Calculated properties

Task: estimate the LDA result for a (11$\bar{2}$0) slab of IGZO [R3m, #160] (4.9 Å film).
Answer: mean NN distance 1.916 Å, height difference between the highest and lowest nuclei in the film 3.493 Å and shortest nearest-neighbor distance 1.826 Å

Task: estimate the rev-vdW-DF2 result for a nanosheet of InGaSeTe [Cm, #8] (3 layers).
Answer: mean NN distance 2.618 Å, vertical height h between the lowest and highest atoms 13.33 Å and average spacing between neighboring layers 4.985 Å

Task: estimate the r2SCAN+D3(BJ) result for a nanosheet of In$_{2}$SbI [P6$_{3}$mc, #186] (3 layers).
Answer: mean NN distance 2.921 Å, vertical height h between the lowest and highest atoms 23.43 Å and average spacing between neighboring layers 8.944 Å

Q: What does PBEsol give for a (100) slab of WGeSi [P4/nmm, #129] (6.5 Å film)?
A: The mean NN distance is 2.565 Å, the height difference between the highest and lowest nuclei in the film is 5.191 Å and the shortest nearest-neighbor distance is 2.489 Å.

Task: estimate the PBEsol result for a (100) slab of sodium orthovanadate [I$\bar{4}$2m, #121] (5.0 Å film).
Answer: mean NN distance 1.882 Å, height difference between the highest and lowest nuclei in the film 3.732 Å and shortest nearest-neighbor distance 1.694 Å

Task: estimate the PBE result for a (11$\bar{2}$0) slab of Ga$_{3}$Al$_{2}$P$_{5}$ [R3m, #160] (3.9 Å film).
Answer: mean NN distance 2.304 Å, height difference between the highest and lowest nuclei in the film 2.341 Å and shortest nearest-neighbor distance 2.302 Å

Q: What does PBEsol give for a (110) slab of Co$_{2}$Pd [I4/mmm, #139] (9.2 Å film)?
A: The mean NN distance is 2.401 Å, the height difference between the highest and lowest nuclei in the film is 7.601 Å and the shortest nearest-neighbor distance is 2.287 Å.

Task: estimate the PBE result for the (0001) surface of beta-Ge3N4 [P63/m] (4.7 Å film).
Answer: mean NN distance 1.816 Å, height difference between the highest and lowest nuclei in the film 3.852 Å and shortest nearest-neighbor distance 1.762 Å

Task: estimate the r²SCAN result for a (11$\bar{2}$0) slab of Cd$_{2}$HgS$_{2}$Te [P3m1, #156] (8.6 Å film).
Answer: mean NN distance 2.543 Å and height difference between the highest and lowest nuclei in the film 7.641 Å

Q: What does r2SCAN+D3(BJ) give for a sheet of Ga2TeS [R3m] (4 layers)?
A: The mean NN distance is 2.461 Å, the vertical height h between the lowest and highest atoms is 28.81 Å and the average spacing between neighboring layers is 8.033 Å.

Task: estimate the PBEsol result for a (110) slab of FeCoNi [I4mm, #107] (6.9 Å film).
Answer: mean NN distance 2.395 Å, height difference between the highest and lowest nuclei in the film 5.244 Å and shortest nearest-neighbor distance 2.361 Å

Q: What does r²SCAN give for the (100) surface of ZrO2 [Pca21] (7.9 Å film)?
A: The mean NN distance is 2.026 Å, the height difference between the highest and lowest nuclei in the film is 7.203 Å and the shortest nearest-neighbor distance is 2.020 Å.

Q: What does PBEsol give for a (11$\bar{2}$0) slab of BeZnS$_{2}$ [R3m, #160] (9.0 Å film)?
A: The mean NN distance is 2.115 Å, the height difference between the highest and lowest nuclei in the film is 7.759 Å and the shortest nearest-neighbor distance is 2.024 Å.

Q: What does PBE give for a (11$\bar{2}$0) slab of CdZn$_{2}$Se$_{3}$ [P3m1, #156] (4.2 Å film)?
A: The mean NN distance is 2.439 Å, the height difference between the highest and lowest nuclei in the film is 2.775 Å and the shortest nearest-neighbor distance is 2.397 Å.

Task: estimate the PBE result for a (100) slab of CdZn$_{4}$Se$_{5}$ [I$\bar{4}$m2, #119] (4.1 Å film).
Answer: mean NN distance 2.422 Å, height difference between the highest and lowest nuclei in the film 2.599 Å and shortest nearest-neighbor distance 2.396 Å

Task: estimate the PBEsol result for the (11-20) surface of Hg2SSe [P3m1] (6.4 Å film).
Answer: mean NN distance 2.509 Å, height difference between the highest and lowest nuclei in the film 4.645 Å and shortest nearest-neighbor distance 2.436 Å